crystal & case & theory & remark & result \\
\hline
reaction Rh(CH2CHCHCH2)(Cp)* + O* → Rh(Cp)* + CH2CHCH(CH2)O* on Rh(100) & - & harmonic transition-state theory on rev-vdW-DF2 & this method missed its lab check on barriers; an adsorbate's ring lies on the surface, and has nearly left its metal; the saddle is only one stage's, and another may be higher; a lower path, on which other bonds change too, may exist; DFT didn't follow the whole path & log10 of the forward rate constant in site⁻¹ s⁻¹ at 200 °C and unit coverages -15.8; log10 of the forward rate constant in site⁻¹ s⁻¹ at 300 °C and unit coverages -11.0; log10 of the forward rate constant in site⁻¹ s⁻¹ at 400 °C and unit coverages -7.7 \\
reaction Ir(C2H4)2(acac)* → Ir(CH3C(O)CC(CH3)O)(C2H4)2* + H* on Ir(111) precovered with 11.2 Al per nm² & 1.61 nm² cell, acac: acetylacetonate & harmonic transition-state theory on rev-vdW-DF2 & this method missed its lab check on clean surfaces' barriers; the surface itself rearranges; an adsorbed state may be short-lived; the barrier may be too high, as the path starts above the reactants' lowest state; the search may have missed a lower arrangement of the layer; may be too fast, as any rise to the separated fragments isn't counted & log10 of the forward rate constant in s⁻¹ at 200 °C -3.8; log10 of the forward rate constant in s⁻¹ at 300 °C -0.6; log10 of the forward rate constant in s⁻¹ at 400 °C 1.7 \\
CCOH(ads) → CCO(ads) + H(ads) on Al/Cu-terminated η2-CuAl(001) in the b < c < a axis setting & - & harmonic transition-state theory on r2SCAN+rVV10//rev-vdW-DF2 & the same calculation in rev-vdW-DF2 missed its lab check on barriers & log10 of the forward rate constant in s⁻¹ at 200 °C 6.7; log10 of the forward rate constant in s⁻¹ at 300 °C 7.8; log10 of the forward rate constant in s⁻¹ at 400 °C 8.6; lg(k_rev/s⁻¹) at 300 °C, site-normalised, unit coverages 1.8 \\
the reaction Ru(cyclo[C(CH(CH2)(CH3))CHCHC(CH3)CHCH])(chd)* → Ru(chd)* + cyclo[C(CH(CH2)(CH3))CHCHC(CH3)CHCH]* on Ru(10-15) & chd: 1,3-cyclohexadiene & harmonic transition-state theory on RPBE//rev-vdW-DF2 & an adsorbate's ring lies on the surface, and has nearly left its metal; the barrier may be too low, as DFT didn't follow the whole path & log10 of the forward rate constant in s⁻¹ at 200 °C 11.9; log10 of the forward rate constant in s⁻¹ at 300 °C 12.1; log10 of the forward rate constant in s⁻¹ at 400 °C 12.2 \\
reaction Al(dmap)I2* → Al(dmap)I* + I* on Al/Ni-terminated NiAl(110) & dmap: 1-dimethylamino-2-propoxide & harmonic transition-state theory on rev-vdW-DF2 & this method missed its lab check on barriers; a bond is so stretched that an adsorbate may be little more than its pieces; the barrier may be too low, as DFT didn't follow the whole path & log10 of the forward rate constant in s⁻¹ at 200 °C 11.9; log10 of the forward rate constant in s⁻¹ at 300 °C 12.0; log10 of the forward rate constant in s⁻¹ at 400 °C 12.1 \\
the reaction CH3CH2CCHCHCHCH* → CH3CH2CCHCCHCH* + H* on Co/Si-terminated CoSi2(110) & - & harmonic transition-state theory on r2SCAN+rVV10//rev-vdW-DF2 & the same calculation in rev-vdW-DF2 missed its lab check on barriers & log10 of the forward rate constant in s⁻¹ at 200 °C 10.0; log10 of the forward rate constant in s⁻¹ at 300 °C 10.7; log10 of the forward rate constant in s⁻¹ at 400 °C 11.1; lg(k_rev/s⁻¹) at 300 °C, site-normalised, unit coverages 1.7 \\
reaction TaI5* + Si* -> TaI4* + SiI* on silicon-terminated TaSi2(10-12) precovered with 11.8 Si/nm² & A = 1.53 nm² & harmonic transition-state theory on RPBE//rev-vdW-DF2 & an adsorbed state may be short-lived; the surface itself rearranges; the barrier may be too high, as the path starts above the reactants' lowest state; may be too fast, as any rise to the separated fragments isn't counted & log10 of the forward rate constant in site⁻¹ s⁻¹ at 200 °C and unit coverages 5.3; log10 of the forward rate constant in site⁻¹ s⁻¹ at 300 °C and unit coverages 6.6; log10 of the forward rate constant in site⁻¹ s⁻¹ at 400 °C and unit coverages 7.5 \\
CH2N* → CH2* + N* on the Ni/Si-terminated NiSi(010) surface (lattice parameters b < a < c) & - & harmonic transition-state theory on rev-vdW-DF2 & this method missed its lab check on barriers & log10 of the forward rate constant in s⁻¹ at 200 °C 0.3; log10 of the forward rate constant in s⁻¹ at 300 °C 2.7; log10 of the forward rate constant in s⁻¹ at 400 °C 4.4; lg(k_rev/s⁻¹) at 300 °C, site-normalised, unit coverages -5.7 \\
the reaction Al(N(CH3)3)* → Al* + N(CH3)3* on Al-terminated Ni2Al3(10-11) & - & harmonic transition-state theory on rev-vdW-DF2 & this method missed its lab check on barriers & log10 of the forward rate constant in s⁻¹ at 200 °C 6.8; log10 of the forward rate constant in s⁻¹ at 300 °C 8.0; log10 of the forward rate constant in s⁻¹ at 400 °C 8.8; lg(k_rev/s⁻¹) at 300 °C, site-normalised, unit coverages 7.7 \\
surface reaction Co(CH2CHCH2)(CO)3(ads) → Co(CH2CHCH)(CO)3(ads) + H(ads) on Co/Si-terminated CoSi(100) initially covered with N(CH3)2 at 2.6 per nm² & A = 1.56 nm² & harmonic transition-state theory on r2SCAN+rVV10//rev-vdW-DF2 & the same calculation in rev-vdW-DF2 missed its lab check on clean surfaces' barriers; an adsorbed state may be short-lived; the slab's lower magnetic state isn't used; may be too fast, as any rise to the separated fragments isn't counted & log10 of the forward rate constant in s⁻¹ at 200 °C 10.8; log10 of the forward rate constant in s⁻¹ at 300 °C 11.3; log10 of the forward rate constant in s⁻¹ at 400 °C 11.6 \\
the reaction Mo((CH3)3CN)2(N(CH3)2)2* → Mo((CH3)3CN)2(N(CH3)2)* + N(CH3)2* on Mo(321) precovered with 7.8 H per nm² & 1.67 nm² cell & harmonic transition-state theory on RPBE//rev-vdW-DF2 & the barrier may be far too high, as the path may not begin at the reactant's lowest pose; the saddle has no imaginary mode on a rigid slab; may be too fast, as any rise to the separated fragments isn't counted; the reactant is unbound in this method, so this means little & log10 of the forward rate constant in s⁻¹ at 200 °C 3.7; log10 of the forward rate constant in s⁻¹ at 300 °C 5.1; log10 of the forward rate constant in s⁻¹ at 400 °C 6.0 \\
the reaction HfI4* → HfI3* + I* on Si-terminated HfSi(210) (axes b < c < a) & - & harmonic transition-state theory on optB88-vdW//rev-vdW-DF2 & the same calculation in rev-vdW-DF2 missed its lab check on barriers & log10 of the forward rate constant in s⁻¹ at 200 °C 10.2; log10 of the forward rate constant in s⁻¹ at 300 °C 10.6; log10 of the forward rate constant in s⁻¹ at 400 °C 10.8; lg(k_rev/s⁻¹) at 300 °C, site-normalised, unit coverages 10.7; base-10 logarithm of the reactive sticking coefficient at 300 °C 0.0 \\
reaction Ta(NH2)Cp(CO)2* → TaCp(CO)2* + NH2* on N-terminated ε-TaN(10-11) & - & harmonic transition-state theory on optB88-vdW//rev-vdW-DF2 & the same calculation in rev-vdW-DF2 missed its lab check on barriers; further bonds break past the saddle & log10 of the forward rate constant in s⁻¹ at 200 °C 8.1; log10 of the forward rate constant in s⁻¹ at 300 °C 9.0; log10 of the forward rate constant in s⁻¹ at 400 °C 9.6 \\
MoBr4* + SiCl3* → MoBr3* + SiBrCl3* over the Si-terminated (10-11) surface of the hexagonal polymorph of MoSi2 & - & harmonic transition-state theory on optB88-vdW//rev-vdW-DF2 & the same calculation in rev-vdW-DF2 missed its lab check on barriers; the surface itself rearranges & log10 of the forward rate constant in site⁻¹ s⁻¹ at 200 °C and unit coverages -5.4; log10 of the forward rate constant in site⁻¹ s⁻¹ at 300 °C and unit coverages -2.2; log10 of the forward rate constant in site⁻¹ s⁻¹ at 400 °C and unit coverages 0.0; lg(k_rev/s⁻¹) at 300 °C, site-normalised, unit coverages -0.1 \\
elementary step *SiH2Br2 → *SiHBr2 + *H over Sc/Si-terminated ScSi(010) (lattice parameters ordered c < a < b) & - & harmonic transition-state theory on optB88-vdW//rev-vdW-DF2 & the same calculation in rev-vdW-DF2 missed its lab check on barriers; an adsorbate has partly split; it probably has a faster way to split; further bonds break past the saddle & log10 of the forward rate constant in s⁻¹ at 200 °C 6.3; log10 of the forward rate constant in s⁻¹ at 300 °C 7.5; log10 of the forward rate constant in s⁻¹ at 400 °C 8.4; lg(k_rev/s⁻¹) at 300 °C, site-normalised, unit coverages 13.1 \\
surface reaction Co(CO)3(NO)(ads) → Co(CO)2(NO)(ads) + CO(ads) on Al/Co-terminated CoAl(110) with preadsorbed Co at a coverage of 17.6 nm⁻² & A = 0.91 nm² & harmonic transition-state theory on RPBE//rev-vdW-DF2 & may include the slab's own magnetism; it may split as it lands; only an estimate, as no saddle converged; may be too fast, as any rise to the separated fragments isn't counted; further bonds break past the saddle & log10 of the forward rate constant in s⁻¹ at 200 °C 7.2; log10 of the forward rate constant in s⁻¹ at 300 °C 8.2; log10 of the forward rate constant in s⁻¹ at 400 °C 8.9 \\
Mo(NH)(PF3)3* → Mo(NH)(PF3)2* + PF3* on the Mo/N-terminated β-Mo2N(001) surface & - & harmonic transition-state theory on r2SCAN+rVV10//rev-vdW-DF2 & the same calculation in rev-vdW-DF2 missed its lab check on barriers; only an estimate, as no saddle converged & log10 of the forward rate constant in s⁻¹ at 200 °C 13.0; log10 of the forward rate constant in s⁻¹ at 300 °C 13.1; log10 of the forward rate constant in s⁻¹ at 400 °C 13.1; lg(k_rev/s⁻¹) at 300 °C, site-normalised, unit coverages 12.3 \\
reaction SiH2Cl2* → SiHCl2* + H* on Si-terminated tetragonal WSi2(112) precovered with 4.0 N(CH3)2 per nm² & A = 1.24 nm² & harmonic transition-state theory on RPBE//rev-vdW-DF2 & the barrier may be too high, as the path starts above the reactants' lowest state; the reactant is unbound in this method, so this means little & log10 of the forward rate constant in s⁻¹ at 200 °C -7.7; log10 of the forward rate constant in s⁻¹ at 300 °C -4.4; log10 of the forward rate constant in s⁻¹ at 400 °C -2.1 \\
the reaction Al(CH3)2ClI* → Al(CH3)2I* + Cl* on Al/Cu-terminated θ-CuAl2(101) & - & harmonic transition-state theory on RPBE//rev-vdW-DF2 & - & log10 of the forward rate constant in s⁻¹ at 200 °C 8.5; log10 of the forward rate constant in s⁻¹ at 300 °C 9.2; log10 of the forward rate constant in s⁻¹ at 400 °C 9.6 \\
surface decomposition of MoI2* to MoI* + I* on the Si termination of Mo5Si3(110) & - & harmonic transition-state theory on RPBE//rev-vdW-DF2 & the barrier may be too low, as DFT didn't follow the whole path & log10 of the forward rate constant in s⁻¹ at 200 °C -0.5; log10 of the forward rate constant in s⁻¹ at 300 °C 1.8; log10 of the forward rate constant in s⁻¹ at 400 °C 3.4; lg(k_rev/s⁻¹) at 300 °C, site-normalised, unit coverages 5.9 \\
reaction Ir(cyclo[CCHCHCHCH])* → Ir* + cyclo[CCHCHCHCH]* on Si-terminated IrSi(011) (axes b < a < c) precovered with 15.3 Si per nm² & A = 1.57 nm² & harmonic transition-state theory on RPBE//rev-vdW-DF2 & an adsorbed state may be short-lived; the saddle has no imaginary mode on a rigid slab; the layer is metastable & log10 of the forward rate constant in s⁻¹ at 200 °C 1.0; log10 of the forward rate constant in s⁻¹ at 300 °C 3.1; log10 of the forward rate constant in s⁻¹ at 400 °C 4.6 \\
the reaction Al(CH3)2Cl* → Al(CH3)2* + Cl* on Al/Sc-terminated Al3Sc(111) precovered with 2.5 acac per nm² & 2.03 nm² cell, acac: acetylacetonate & harmonic transition-state theory on r2SCAN+rVV10//rev-vdW-DF2 & the same calculation in rev-vdW-DF2 missed its lab check on clean surfaces' barriers; the barrier may be too high, as the path starts above the reactants' lowest state; may be too fast, as any rise to the separated fragments isn't counted & log10 of the forward rate constant in s⁻¹ at 200 °C 1.7; log10 of the forward rate constant in s⁻¹ at 300 °C 3.5; log10 of the forward rate constant in s⁻¹ at 400 °C 4.8; base-10 logarithm of the reaction probability per incident gas molecule at 300 °C, if not blocked by the layer -4.0 \\
HBr* dissociation to Br* + H* on Br-precovered (7.2 nm⁻²) Al-terminated Al3Ta(110) & A = 1.4 nm² & harmonic transition-state theory on r2SCAN+rVV10//rev-vdW-DF2 & the same calculation in rev-vdW-DF2 missed its lab check on clean surfaces' barriers; the surface itself rearranges; the layer has a lower arrangement that the search missed; may include a further rebuilding of the surface; the saddle is mainly another motion than the bond's breaking & log10 of the forward rate constant in s⁻¹ at 200 °C 9.0; log10 of the forward rate constant in s⁻¹ at 300 °C 9.5; log10 of the forward rate constant in s⁻¹ at 400 °C 9.8 \\
the reaction SiHCl3* → SiCl3* + H* on Si/Ti-terminated Ti5Si3(0001) & - & harmonic transition-state theory on RPBE//rev-vdW-DF2 & the program warned about an electronic state; it probably has a faster way to split & log10 of the forward rate constant in s⁻¹ at 200 °C 9.2; log10 of the forward rate constant in s⁻¹ at 300 °C 9.8; log10 of the forward rate constant in s⁻¹ at 400 °C 10.2; lg(k_rev/s⁻¹) at 300 °C, site-normalised, unit coverages -0.9; base-10 logarithm of the reactive sticking coefficient at 300 °C 0.0 \\
bond scission in Si2Cl6* yielding SiCl2SiCl3* + Cl* on Si-terminated Mo3Si(110) after adsorption of an additional 8.9 Si atoms nm⁻² & A = 1.35 nm² & harmonic transition-state theory on RPBE//rev-vdW-DF2 & the saddle is mainly another motion than the bond's breaking; may be too fast, as any rise to the separated fragments isn't counted; the reactant is unbound in this method, so this means little & log10 of the forward rate constant in s⁻¹ at 200 °C 3.7; log10 of the forward rate constant in s⁻¹ at 300 °C 5.2; log10 of the forward rate constant in s⁻¹ at 400 °C 6.2 \\
reaction SiHCl3* → SiCl3* + H* on Si-terminated PtSi(011) (axes b < a < c) precovered with 3.8 PF3 per nm² & A = 1.58 nm² & harmonic transition-state theory on RPBE//rev-vdW-DF2 & the layer has a lower arrangement that the search missed; may be too fast, as any rise to the separated fragments isn't counted; the reactant is unbound in this method, so this means little & log10 of the forward rate constant in s⁻¹ at 200 °C 6.2; log10 of the forward rate constant in s⁻¹ at 300 °C 7.2; log10 of the forward rate constant in s⁻¹ at 400 °C 7.9 \\
the reaction Al(MeCp)Cl2* → Al(MeCp)Cl* + Cl* on Al-terminated D023-ZrAl3(110) & - & harmonic transition-state theory on optB88-vdW//rev-vdW-DF2 & the same calculation in rev-vdW-DF2 missed its lab check on barriers & log10 of the forward rate constant in s⁻¹ at 200 °C 12.1; log10 of the forward rate constant in s⁻¹ at 300 °C 12.2; log10 of the forward rate constant in s⁻¹ at 400 °C 12.3; lg(k_rev/s⁻¹) at 300 °C, site-normalised, unit coverages 11.8; base-10 logarithm of the reactive sticking coefficient at 300 °C 0.0 \\
reaction RuF5* + Si* → RuF4* + SiF* on Ru/Si-terminated CsCl-type RuSi(110) precovered with 14.4 Si per nm² & A = 0.97 nm² & harmonic transition-state theory on r2SCAN+rVV10//rev-vdW-DF2 & the same calculation in rev-vdW-DF2 missed its lab check on clean surfaces' barriers; an adsorbed state may be short-lived; it may split as it lands; the surface itself rearranges; the barrier may be far too high, as the path may not begin at the reactant's lowest pose; the path may rise further; only an estimate, as no saddle converged; may be too fast, as any rise to the separated fragments isn't counted & log10 of the forward rate constant in site⁻¹ s⁻¹ at 200 °C and unit coverages -0.2; log10 of the forward rate constant in site⁻¹ s⁻¹ at 300 °C and unit coverages 2.1; log10 of the forward rate constant in site⁻¹ s⁻¹ at 400 °C and unit coverages 3.8 \\
elementary step TiCl4* → TiCl3* + Cl* on the Al termination of Al3Ti(110) at 17.1 nm⁻² H precoverage & A = 1.4 nm² & harmonic transition-state theory on r2SCAN+rVV10//rev-vdW-DF2 & the same calculation in rev-vdW-DF2 missed its lab check on clean surfaces' barriers; an adsorbed state may be short-lived; the search may have missed a lower arrangement of the layer; may be too fast, as any rise to the separated fragments isn't counted & log10 of the forward rate constant in s⁻¹ at 200 °C 9.7; log10 of the forward rate constant in s⁻¹ at 300 °C 10.1; log10 of the forward rate constant in s⁻¹ at 400 °C 10.4 \\
reaction AlH3(N(CH3)3)* → AlH2(N(CH3)3)* + H* on Al-terminated RuAl(100) precovered with 1.9 dmbd per nm² & 1.61 nm² cell, dmbd: 2,3-dimethylbutadiene & harmonic transition-state theory on rev-vdW-DF2 & this method missed its lab check on clean surfaces' barriers; may be too fast, as any rise to the separated fragments isn't counted & log10 of the forward rate constant in s⁻¹ at 200 °C 1.7; log10 of the forward rate constant in s⁻¹ at 300 °C 3.7; log10 of the forward rate constant in s⁻¹ at 400 °C 5.2; base-10 logarithm of the reaction probability per incident gas molecule at 300 °C, if not blocked by the layer 0.0 \\
the reaction SiH3N(CH3)2* → SiH2N(CH3)2* + H* on Si-terminated NbSi2(10-12) precovered with 5.2 I per nm² & 1.53 nm² cell & harmonic transition-state theory on r2SCAN+rVV10//rev-vdW-DF2 & the same calculation in rev-vdW-DF2 missed its lab check on clean surfaces' barriers; an adsorbed state may be short-lived; the surface itself rearranges; the layer rearranges into a higher form than its reference, and a lower one may exist; no saddle, as the path falls straight to the products; may be too fast, as any rise to the separated fragments isn't counted & log10 of the forward rate constant in s⁻¹ at 200 °C 11.8; log10 of the forward rate constant in s⁻¹ at 300 °C 12.0; log10 of the forward rate constant in s⁻¹ at 400 °C 12.2 \\
reaction SiCH3* → CH3* + Si* on Si/Ti-terminated C54-TiSi2(131) (axes a < b < c) & - & harmonic transition-state theory on optB88-vdW//rev-vdW-DF2 & the same calculation in rev-vdW-DF2 missed its lab check on barriers & log10 of the forward rate constant in s⁻¹ at 200 °C 7.6; log10 of the forward rate constant in s⁻¹ at 300 °C 8.5; log10 of the forward rate constant in s⁻¹ at 400 °C 9.2; lg(k_rev/s⁻¹) at 300 °C, site-normalised, unit coverages 9.8 \\